Calculated properties

Crystal & Symmetry & Case & Functional & Remark & Result & experiment \\
\hline
Al4N3F3(100) slab & #5 & 16.4 Å film & GGA-PBEsol & doubtful: it includes the strain energy of another functional's geometry & specific surface energy 1.85 J/m² & - \\
Ga2AlSb3 & #156 & neutral Sb vacancy (site 2 of 6), 36-atom cell, from the pure elements & PET-OMat-S (machine-learned potential) & - & formation energy 2.62 eV & - \\
alpha-quartz silicon(IV) oxide(0001) slab & #152 & 7.3 Å film & GGA-PBE & - & IP 8.23 eV & SiO2 (amorphous): ionisation energy = 9.4 eV \\
zincite (zinc monoxide) & - & (10-10) surface plane, 8.4 Å film & LDA+U & - & calculated minimum direct band gap 1.530 eV & bulk ZnO (wurtzite, P63mc): band gap = 3.37 eV \\